First-principles data

- AlGa6N2Sb5 [Cm]: DFT (LDA) density of states within about 0.4 eV of the Fermi level 0.115 states/eV per atom
- AlCu9NiIr [P3m1]: BLYP density of states within about 0.4 eV of the Fermi level 0.494 states/eV per atom
- TiHfZrTaSe8 [Cm]: rev-vdW-DF2 density of states within about 0.4 eV of the Fermi level 0.370 states/eV per atom
- TiMoW2Te8 [P3m1]: DFT (LDA) density of states within about 0.4 eV of the Fermi level 0.273 states/eV per atom
- Pb2Ir3Co3Ca4 [R-3m], +3% biaxial strain in the (0001) plane: PBEsol+SOC density of states within about 0.4 eV of the Fermi level 1.050 states/eV per atom, largest spin moment on one atom 1.491 μB, largest orbital moment on one atom, in size 0.189 μB
- Ir21B6Sn2 [Fm-3m], at 20 GPa: DFT-PBEsol density of states within about 0.4 eV of the Fermi level 0.609 states/eV per atom
- Co4HfGe6 [I-42m], +0.5% uniaxial strain along [110]: DFT (LDA) density of states within about 0.4 eV of the Fermi level 0.520 states/eV per atom
- NbS2 [P6_3/mmc]: rVV10 density of states within about 0.4 eV of the Fermi level 0.615 states/eV per atom